First-principles data

| formula | space group | system | method | remark | result |
|---|---|---|---|---|---|
| CH3OH(ads) on Cl-precovered Mo(110) with an Cl areal density of 5.3 × 10^14 cm⁻² | - | 1.12 nm² of surface per periodic cell | RPBE//rev-vdW-DF2 | the same calculation in rev-vdW-DF2 missed its lab check on clean surfaces | ΔE_ads (negative for stable adsorption) 0.04 eV; E_ads − E_ads(clean surface), positive if weaker 0.32 eV |
| HBr adsorbed on bare Re(0001) | - | coverage 0.95 per nm², intact | rev-vdW-DF2 | the same calculation in r2SCAN+rVV10 missed its lab check; at best metastable, as a reacted form is lower in r2SCAN+rVV10 | binding energy to the surface (negative if bound) -0.43 eV |
| oxidative attack of aqueous H2O2, accompanied by the F⁻ ion, on the Ge–Si bond of the SiGe model cluster GeH3-SiH3 | - | 3 additional explicit water molecules, 1 M preassociated etchant, stepwise oxidation | PBE0-D3(BJ)/SMD//B3LYP-D4 | this method missed its lab check; the change with temperature is unreliable; ωB97M-V's barriers for Ge and SiGe are far above those from measured etch rates | log10 of the per-bond transition state theory rate in s⁻¹ at 80 °C with 1 M preformed etchant complex -2.4 |
| bilayer of GaSe-type Ga2SSe (Se-Ga-Ga-S from the bottom) on SnS2 with its upper layer shifted 5/6 of the cell's long diagonal from AbC CaaC stacking | - | notation read upward, anions as capital letters, coherently strained to a shared lattice, AbC-AbbA at 1/3 | r²SCAN+rVV10 | not checked against measurements | energy relative to AbC AbbA stacking 41.36 meV per unit cell; d_int (distance between the layers' facing atomic planes) 3.574 angstrom; Δφ (electrostatic potential in vacuum, above minus below) -195.5 mV |
| short-circuited IrO2(100)/Pca2_1-Hf0.5Zr0.5O2(001)/IrO2(100) heterostructure with each electrode terminated by its O plane | - | 8 cation planes thick, ordered alloy, rutile IrO2 strained to fit the film, abrupt single-domain model, polarization counted from cubic fluorite, with 1/2 O removed and 1/2 F added for each outermost cation at its top interface, polarized away from the top interface | r²SCAN+rVV10 | not checked against measurements; the reference film became distorted at an interface; includes any change in the interface's reconstruction | energy change from the stoichiometric interface (relative to O2 and F2 at 0 K, uncorrected) -1.52 eV per O replaced |
| the product complex of the gas-phase reaction Ru(dmpd)2 + Si(NH2)4 → Ru(dmpd)(NH2) + Si(NH2)3(CH(C(CH2)(CH3))2) | - | singlet; second reactant: a molecular model of an amino group; surface modeled: silicon nitride; dmpd: 2,4-dimethylpentadienyl | ωB97X-D3(BJ) | - | ΔS with respect to the free reactants at 298 K and 1 bar -161.4 J/(mol K); r(Ru-N) for the shorter additional inter-reactant bond 2.22 angstrom; Mayer bond order of the shorter additional Ru-N bond between the two reactants 0.36; r(Ru-N) for the longer additional inter-reactant bond 2.23 angstrom; Ru–N Mayer bond order (longer extra bond linking the reactants) 0.35; Ru–Si bond length (additional bond between the reactants) 2.72 angstrom |
| substrate-free ZrO2 film 6 cation layers thick, cut parallel to the (001) plane of the monoclinic P21/c crystal | - | 2×1 cell, bare, 2 Gd on Zr sites and 1 O vacancy per 54 Å² cell, dopants in the outermost cation layer | LDA on r²SCAN+rVV10 geometries | the same calculation in r2SCAN+rVV10 missed its lab check; includes the doped film's leaving its phase with the dopants in the middle | dopant segregation energy relative to the middle of the slab (negative = favorable) -0.289 eV per Gd |
| sublimation Mn2(C7H12N3)2(C5H5)2(s) → Mn2(C7H12N3)2(C5H5)2(g) (C7H12N3 has SMILES C1CN=C2[N-]CCCN2C1) | - | molecular crystal, sp. gr. P-1, Z(primitive) = 1 | rev-vdW-DF2 | this method missed its lab check on differences between like compounds; probably too high, as the crystal has no thermal expansion or disorder; the crystal's bond lengths may be wrong, to judge by measurements; a very soft mode may overstate the entropy and pressure | entropy of sublimation at 298 K and 1 bar 279 J/(mol K) |
| α-quartz SiO2 | - | Al_{Si}–S_{O} center, q = +3 | DFT-r2SCAN | - | Bader atomic charge at a single O site (distance to defect centre: 1.3 Å) -1.38 e; Bader atomic charge at a single O site (distance to defect centre: 1.7 Å) -1.35 e; Bader atomic charge at a single O site (distance to defect centre: 2.1 Å) -1.60 e; Bader atomic charge at a single Si site (distance to defect centre: 3.0 Å) 3.22 e; Bader atomic charge at a single Si site (distance to defect centre: 3.2 Å) 3.22 e; Bader atomic charge at a single Si site (distance to defect centre: 3.3 Å) 3.10 e |
| sapphire (Al2O3) | - | Cu_{i}, total spin moment of 1 μB in the 0 charge state and 0 μB in the -1 charge state, with a metastable structure in the 0 charge state | DD-r²SCAN | one charge is never the lowest (negative U); such values missed their lab check | structural relaxation energy of the q = 0 state from the atomic positions of the q = -1 state 2.50 eV; structural relaxation energy of the q = -1 state from the atomic positions of the q = 0 state 2.19 eV |
| amorphous Ga-Zn-O with Ga:Zn = 1:2 | - | Zn atom (bonded to 5 O at 1.91 to 2.48 Å), defect-free, melt-quenched sample 4 | r²SCAN with semicore states | such values missed their lab check; a learned potential made the glass | ⁶⁷Zn NQCC (C_Q) 34.1 MHz |
| monoclinic HfO2 | - | Sr_{Hf}–Ta_{Hf} center, charge 0, spin 1/2, about C1 symmetry, nucleus: Sr with 7 O at 2.32 to 2.47 Å, part of the defect, 2.37 Å from the atom with the most spin | DFT-HSE06 | the sign means little, as η is near 1 | electric quadrupole coupling constant of strontium-87 70.1 MHz; asymmetry parameter η 0.92 |
| diamond (C) | - | Be_{C}–O_{C} center, charge +1, spin 1/2, about Cs symmetry, nucleus: C with 4 C at 1.50 to 1.55 Å, 1.5 Å from the atom with the most spin | DD-PBE0 on HSE06 geometries | - | isotropic ¹³C hyperfine coupling constant -9.43 MHz; axial component b of the carbon-13 hyperfine tensor (A∥ = a + 2b) 2.13 MHz; local spin population from Voronoi analysis 0.007 electrons |
| bare 4H-SiC(11-20) | - | Si atom (bonded to 3 C and Cl) of intact adsorbed SiMe3Cl, coverage 0.93 per nm² | r²SCAN+rVV10 | at best metastable, as a reacted form is lower | minimum Si–C bond length 1.85 angstrom; d_max(Si–C) 1.86 angstrom; length of the Si–Cl bond 2.18 angstrom; height h above the top non-H atom of the adsorbate-free slab 3.4 angstrom |
| SiH3SiH2SiH2 adsorbed on Si-terminated Mo3Si(110) precovered with 8.9 Cl per nm² | - | 1.35 nm² cell | r²SCAN+rVV10//rev-vdW-DF2 | the same calculation in rev-vdW-DF2 missed its lab check on clean surfaces; the surface itself rearranges; the layer rearranges into a higher form than its reference, and a lower one may exist; an adsorbed state may be short-lived; an adsorbate has partly split | E_ads − E_ads(clean surface), positive if weaker 2.44 eV |
| the reaction Si2Cl6* → SiCl2SiCl3* + Cl* on Si-terminated NiSi2(111) precovered with 7.8 Cl per nm² | - | 1.15 nm² cell | r²SCAN+rVV10//rev-vdW-DF2 | the same calculation in rev-vdW-DF2 missed its lab check on clean surfaces' barriers; the surface itself rearranges; the layer rearranges into a higher form than its reference, and a lower one may exist; the saddle is mainly another motion than the bond's breaking | E_a from the adsorbed reactant 3.36 eV; transition-state energy referenced to the vapour-phase reactant 2.97 eV; coverage-induced shift of the transition-state energy from its clean-surface value, both relative to the gas phase 2.68 eV |
| a-In–Ga–Zn–O with cation ratio In:Ga:Zn = 1:3:2 | - | O atom (neighbours Ga at 1.87 Å (which has 4 O), In at 2.14 Å (4 O), In at 2.15 Å (5 O); 3.89 Å from the defect) at interstitial H (charge -1; as H on metal; nearest metals In at 1.8 Å, In at 2.3 Å, Ga at 2.4 Å, Ga at 2.7 Å and Ga at 3.1 Å) | r²SCAN ΔSCF | not checked against measurements; a learned potential made the glass; usually not the lowest form at this charge; includes a lasting rearrangement of the glass; without the cell's charged background, about 0.2 eV higher per unit of positive charge | O 1s core-level shift (CLS) from the mean O binding energy in the pristine film -0.06 eV |
| the gas-phase dissociative electron attachment e⁻ + MnCp(C2H4)(CO)2 → Mn(C2H4)(CO)2⁻ + Cp | - | - | ωB97M-V//ωB97X-D3(BJ) | not checked against measurements; the double hybrid and the other functionals disagree; spin-contaminated | thermochemical threshold at 0 K 2.55 eV |
| Ni(CH3)Cl* on Al-terminated Ni2Al3(10-11) | - | - | rev-vdW-DF2 | - | Bader net charge Q_ads -2.79 e; work function shift on adsorption at 1 adsorbate per 1.21 nm² 0.31 eV; highest harmonic vibrational frequency of the adsorbate 2997 cm^-1 |
| gas-phase oxidative addition TaHCp2 + N2H4 → TaH(NH2)2Cp2 | - | - | ωB97X-D3(BJ) | - | Δ_rS(298 K, 1 bar) -182.0 J/(mol K); zero-point energy difference (products minus reactants) 7.0 kJ/mol |
| protonolysis reaction Al(CH3)3 + (CH3)3CNH2 → Al((CH3)3CNH)(CH3)2 + CH4 in the gas phase | - | - | ωB97X-D3(BJ) | - | Δ_rS(298 K, 1 bar) -40.1 J/(mol K) |
| first transition state in the aqueous cleavage of the Si-O bond of Si(OH)3-OAs(OH)2 (a cluster model of arsenic-doped oxide) by HF2⁻ with NH4⁺ | - | 3 further explicit waters, etchant at 1 mol/L, its parts already together, associative path; at this point: Si-F forms | B3LYP-D4/C-PCM | - | Si–O distance to the leaving group 1.646 angstrom; imaginary frequency magnitude 163 cm^-1; Si···F distance for the bond being formed 2.188 angstrom; angle between the incoming and leaving groups at the reaction center 82 deg |
| the gas-phase dissociative ionization e⁻ + TaCl4(SMe) → TaCl4 + SMe⁺ (rearranged) + 2 e⁻ | - | - | B2GP-PLYP-D3(BJ)//ωB97X-D3(BJ) | not checked against measurements | thermochemical threshold at 0 K 10.84 eV |
| cubic Y2O3 | - | Cu_{Y}, charge -1, spin 1/2, on the Y site with 6 O at a mean 2.28 Å, about C1 symmetry, nucleus: Y with 6 O at 2.24 to 2.37 Å, 4.06 Å from the atom with the most spin | PBEsol on HSE06 geometries | hardly checked against measurements for such a metal; the isotropic part lacks core polarization | ⁸⁹Y isotropic hyperfine coupling constant -1.75 MHz; axial component b of the ⁸⁹Y hyperfine tensor (where A∥ = a + 2b) -0.39 MHz |
| α-SnO | P4/nmm, tetragonal | H_{i}–H_{i} center, charge +2, C1 symmetry, local vibrational mode: the highest of 6, mainly a stretch of O-H | PBEsol at r²SCAN's lattice | the structure may be metastable in r2SCAN | ν_harm 3231 cm^-1 |
| interstitial H near the interface of HfO2 on GaN(0001) | - | 5.1 Å into the GaN from interface 2, the N face, (000-1), of GaN against HfO2, bonded to 1 N at charge +1, bonded to 3 Ga at charge -1 | DFT-r2SCAN | one site in one model; the same calculation in HSE06 missed its lab check | spacing of the (q/q−1) and (q+1/q) charge transition levels, U_eff = ε(q/q−1) − ε(q+1/q), at q = 0 -2.25 eV |
| amorphous Ga-Zn-O with Ga:Zn = 5:1 | - | O atom (bonded to 3 Ga and 1 Zn; 3.53 Å from the defect) at an O vacancy (charge +2; the missing O was bonded to 2 Ga and 2 Zn; nearest metals Ga at 2.2 Å, Ga at 2.4 Å, Zn at 2.5 Å, Zn at 2.8 Å and Ga at 3.4 Å) | DFT-r2SCAN | not checked against measurements; a learned potential made the glass; without the cell's charged background, about 0.2 eV higher per unit of positive charge; with the core hole its sign may differ | initial-state ΔBE(O 1s) vs. the O mean in the defect-free film 0.83 eV; O 1s BE shift (initial state only, same atom, defective minus pristine) 0.55 eV |
| sphalerite-type ZnO with Sc occupying 12.5% of the cation sublattice and compensating vacancies occupying 6.25% of it | - | fully relaxed, single Zn39Sc6O48 SQS | HSE06 on r²SCAN+rVV10 geometries | this method missed its lab check | computed bandgap (counting any defect levels) 2.6 eV |
| HfO2 (polar orthorhombic, Pca2_1) co-doped with Al on 3.12% and Sc on 3.12% of cation sites, with charge-compensating vacancies on 1.56% of the O sublattice | - | fully relaxed, single Hf30AlScO63 SQS | DFT-PBEsol | not checked against measurements | bulk modulus (Voigt–Reuss–Hill average) 206 GPa; G_H 104 GPa |
| ZnO | - | In_{Zn}–N_{O} center, charge +1, spin 1/2, about C1 symmetry, nucleus: Zn with 3 O at 1.95 to 1.99 Å and 1 N at 1.99 Å, 1.99 Å from the atom with the most spin | PBEsol on HSE06 geometries | - | ⁶⁷Zn electric quadrupole coupling e²qQ/h -8.22 MHz; local spin population from Voronoi analysis 0.034 electrons |
| Rh_i in amorphous TeO2 | - | q = 0, average of the lowest-energy sites of the cells | DFT-r2SCAN | a learned potential made the glass | Bader charge of Rh 0.56 e; total magnetisation 1 μB |
| amorphous In-Ga-Zn oxide (In:Ga:Zn = 2:1:2) | - | O atom (bonded to 1 In, 1 Ga and 1 Zn; 3.33 Å from the defect) at interstitial H (charge -1; as H on metal; nearest metals Zn at 1.6 Å, Ga at 1.8 Å, In at 2.8 Å, In at 3.1 Å and In at 3.3 Å) | LAK on r²SCAN geometries | such values missed their lab check; a learned potential made the glass; usually not the lowest form at this charge | oxygen-17 quadrupolar coupling C_Q 5.15 MHz |